Pb3HfO8 in Cmmm
functional: HSE06
volume: 13.5 Å³ per atom

cubic Ga$_4$BiAs$_3$(110) surface in P$\bar{4}$3m, cubic
functional: RPBE
remark: relaxed again to a volume 9% larger than its try's
RPBE-calculated hydrogen adsorption energy ΔE_H*: 0.55 eV

Ti3C2N in Immm
functional: r2SCAN
ρ$_{calc}$: 5.08 g/cm3
decomposition energy (negative if stable): -5 meV/atom
crystal binding energy relative to isolated atoms: 7.02 eV atom⁻¹
total density of states (TDOS) at E$_F$: 0.25 per eV per atom

orthorhombic In$_{12}$Ga$_{11}$Sn$_2$P$_{23}$ in Pmm2, orthorhombic
functional: r2SCAN
clamped-ion permittivity ε$_∞$ computed with the r2SCAN functional: 10.84

trigonal Zn$_4$Sb$_2$O$_9$ in P$\bar{3}$c1, trigonal
functional: r2SCAN
volume: 10.9 Å³ per atom

triclinic Hg$_{10}$Zn$_6$BeTcO$_{18}$ in P1, triclinic
functional: r2SCAN
ρ$_{calc}$: 8.16 g/cm3
decomposition energy (negative if stable): 218 meV/atom
crystal binding energy relative to isolated atoms: 2.94 eV atom⁻¹

La4O4TeF2 in I4/mmm
functional: r2SCAN
volume: 19.0 Å³ per atom

tetragonal NdMnTi$_2$O$_6$(001) surface in P4$_2$/nmc, tetragonal
functional: r2SCAN
remark: perhaps lowered by a distortion
surface energy: 1.42 J m⁻²

orthorhombic CsBa$_7$Hf$_8$N$_{16}$ in Amm2, orthorhombic
functional: r2SCAN
formation energy: -1.48 eV atom⁻¹

trigonal LaAlTeO$_6$ in P$\bar{3}$1c, trigonal
functional: r²SCAN+rVV10
bulk modulus B$_0$: 154 GPa

monoclinic MgTi$_3$V$_2$Si$_2$O$_{16}$ in C2/m, monoclinic
functional: r2SCAN
magnetic moment: 0.00 Bohr magnetons per atom

MnVO4 in Cmcm
functional: r²SCAN+U
ρ$_{calc}$: 3.99 g/cm3
decomposition energy (negative if stable): 29 meV/atom